Calculated properties

When the initial uptake of bis(ethylcyclopentadienyl)ruthenium with no inhibitor on bare cubic TaN(100), distorted versus methylated amorphous SiO2 (a model of SiOCH), with 2.8 Si-CH3 and 1.4 OH per nm² (precursor at 10 Pa) is calculated with transition-state theory on r2SCAN+rVV10 (no better than guessing on published processes) (remark: this method missed its lab check on sticking probabilities; first steps on ideal surfaces, not a film's selectivity; one patch of a glass that a learned potential made; the slab may have a lower form; this approach missed its lab check on selectivity; uptake on SiOCH may be too high; uptake on TaN(100) may be too high), the lg of the uptake rate on TaN(100) relative to that on SiOCH, at 250 °C is 15.9 and the lg of the uptake rate on TaN(100) relative to that on SiOCH, at 350 °C is 12.5.